Calculated properties

crystal & symmetry & functional & remark & net magnetic moment [μB/atom] \\
\hline
Zn5AlV5O21C & P1 & r²SCANh & - & 0.0 \\
AlCu2Li3Si2S8 & Pma2 & DFT-HSE06 & - & 0.0 \\
Mg2PbO4 & P2_1/c & DFT-r2SCAN & - & 0.0 \\
Hf7B10N2 & P-6m2 & DFT-PBEsol & - & 0.0 \\
Zr3Y5N8 & R-3m & r²SCAN+rVV10 & - & 0.0 \\
MnNiF8 & I-4 & r²SCAN+rVV10 & - & 0.0 \\
Al4LiFrSb2Te4 & I-4m2 & r²SCAN+D4 & - & 0.0 \\
Zr2Y5BCl12 & P-1 & r²SCAN+rVV10 & - & 0.0 \\
InGaS3 & R3m & r²SCAN+rVV10 & - & 0.0 \\
Mn7RbGe2 & Cmcm & DFT-r2SCAN & the magnetic order is undecided & 0.0 \\
MgPtO2(OH)2 & P42/m & DFT-r2SCAN & - & 0.0 \\
TaW3Mo16N10 & Imm2 & DFT-r2SCAN & - & 0.0 \\